Computed values

DFT (PBEsol) run on (100) SrAs surface in Immm, 9.1 Å slab finished: ionization energy = 2.80 eV
HSE06 hybrid DFT run on KNaZnO2 in C2/c, (001) surface, 6.7 Å film finished: ionization energy = 4.60 eV
r2SCAN meta-GGA run on (001) silver sulfide surface in P212121, 7.1 Å slab finished: ionization energy = 5.30 eV
r2SCAN+SOC run on Ca4InSb in P4/mmm, (101) surface, 8.6 Å film finished: ionization energy = 2.45 eV
HSEsol run on LiMgBN2 in I-4m2, (100) surface, 7.6 Å film finished: ionization energy = 5.55 eV
r2SCAN meta-GGA run on (100) RbNa2SbO4 surface in I-42m, 14.9 Å slab finished: ionization energy = 6.58 eV
r2SCAN meta-GGA run on (11-20) Hg3S2Se surface in P3m1, 8.4 Å slab (remark: doubtful: the cells may differ in a second way, such as a distortion that only some of them made, so their differences needn't come from the stated change) finished: ionization energy = 5.68 eV
r2SCAN+D3(BJ)-ATM run on W2Mo3S2Se8, sheet finished: ionization energy = 5.55 eV
PBEsol+D3(BJ) run on (010) KTlO surface in C2/m, 5.4 Å slab finished: ionization energy = 3.02 eV
rVV10 run on NpSeO5 in P21/m, sheet, 1 layer thick finished: ionization energy = 6.03 eV
r2SCAN+D3(BJ)-ATM run on (100) YTaN2O surface in Pnma, 11.4 Å slab finished: ionization energy = 5.65 eV
TM run on (001) YWN3 surface in C2/c, 5.8 Å slab finished: ionization energy = 5.25 eV
HISS run on (11-20) RbLi2BiCl6 surface in R-3, 13.1 Å slab (remark: doubtful: the cells may differ in a second way, such as a distortion that only some of them made, so their differences needn't come from the stated change) finished: ionization energy = 8.07 eV
HSE06 hybrid DFT run on chalcopyrite CuGaSe2 in I-42d, (110) surface, 4.0 Å film finished: ionization energy = 6.32 eV
HSE06+D3 run on GaBNP in C2/m, sheet, 2 layers (remark: doubtful: the k-points may have missed a band edge, or a crossing of bands) finished: ionization energy = 5.93 eV
r2SCAN+D4 run on (010) Zn3Se2Te surface in Cc, 18.4 Å slab finished: ionization energy = 5.71 eV
DFT-LDA run on (11-20) MgCd2S2Te surface in P3m1, 10.6 Å slab finished: ionization energy = 5.53 eV
LAK run on AlNbO4 in C2/c, (010) surface, 10.1 Å film finished: ionization energy = 7.31 eV
SG4 run on (100) ordered RbCl0.8I0.2 surface in I4/mmm, 9.6 Å slab finished: ionization energy = 4.59 eV
HSE06 hybrid DFT run on (100) Sr2TiO3F2 surface in P4/nmm, 3.8 Å slab finished: ionization energy = 7.02 eV
HSE06 hybrid DFT run on MgCd2STe2 in Cm, (010) surface, 8.8 Å film finished: ionization energy = 6.25 eV
WC run on (11-20) TiSiC2 surface in P3m1, 4.9 Å slab finished: ionization energy = 3.96 eV
DFT (PBEsol) run on (010) BaBi2O6 surface in Fddd, 6.1 Å slab finished: ionization energy = 6.17 eV
HSE12s run on (010) FeBi2SnO6 surface in P21/c, 9.0 Å slab finished: ionization energy = 6.23 eV